Computed values

According to PET-OMat-S (machine-learned potential), Pd-site Pt (PtPd) in Ni7Pd2Fe2Mn (space group P-4m2) (on 1 of 8 sublattice sites) has a substitution energy of -0.46 eV.

According to PBEsol, Ga-site Zn (ZnGa) in GaFeRuMn (space group R3m) (on 1 of 8 sublattice sites) has a substitution energy of 0.98 eV.

At the MACE-MPA-0 (machine-learned potential) level, Sn-site Y (YSn) in columbite-type tin dioxide (on 1 of 8 sublattice sites) shows a substitution energy of -3.37 eV.

At the PBEsol level, Al-site Be (BeAl) (site 3 of 4) in Al4PAs3 (space group Pmn21) (on 1 of 16 sublattice sites) shows a substitution energy of 1.44 eV.

According to r2SCAN+SOC, Ga-site Pb (PbGa) in GaPdRhTi (space group I-4m2) (on 1 of 8 sublattice sites) has a substitution energy of 1.88 eV.

According to MACE-MPA-0 (machine-learned potential), Co-site Ta (TaCo) in cobalt distannide (space group I4/mcm) (on 1 of 8 sublattice sites) has a substitution energy of 0.64 eV.

According to HSE06, Ti-site W (WTi) (site 1 of 3) in Ti5TaC4Si2 (space group P-3m1) (on 1 of 20 sublattice sites) (remark: doubtful: it includes the strain energy of another functional's geometry) has a substitution energy of 1.53 eV.

According to PBEsol, Se-site Br (BrSe) in La3Se4 (space group I-43d) (on 1 of 16 sublattice sites) has a substitution energy of 0.70 eV.

According to HSE06+D3(BJ), Te substituting for W in 2H-WS2 (space group P63/mmc) (1 in 8) has a substitution energy of 6.75 eV.

At the HSE06 level, Ga-site Al (AlGa) in Ga4NPAs2 (space group I-42m) (on 1 of 16 sublattice sites) (remark: doubtful: it includes the strain energy of another functional's geometry) shows a substitution energy of -0.72 eV.

At the r2SCAN+D3(BJ)-ATM level, Nb-site Sr (SrNb) in indium niobate (space group P2/c) (on 1 of 4 sublattice sites) shows a substitution energy of 8.60 eV.

At the LDA level, S-site As (AsS) (site 1 of 4) in Bi5SbS4Te5 (space group P3m1) (on 1 of 12 sublattice sites) (remark: doubtful: it includes the strain energy of another functional's geometry) shows a substitution energy of 0.95 eV.

According to optPBE-vdW, vanadium-site Mo (Mo_V) in VNiO4 (space group Imma) (on 1 of 6 sublattice sites) (remark: doubtful: it includes the strain energy of another functional's geometry) has a substitution energy of 0.54 eV.

At the r2SCAN level, Ga-site Al (AlGa) in niobium gallium carbide MAX phase (space group P63/mmc) (on 1 of 8 sublattice sites) shows a substitution energy of 0.08 eV.

According to SevenNet-0 (machine-learned potential), Ag-site Pd (PdAg) in AlAg4 (space group C2/m) (on 1 of 24 sublattice sites) has a substitution energy of -0.84 eV.

At the r2SCAN level, O-site Cl (ClO) in uranium oxytelluride (space group P4/nmm) (on 1 of 8 sublattice sites) (remark: doubtful: it includes the strain energy of another functional's geometry) shows a substitution energy of 3.25 eV.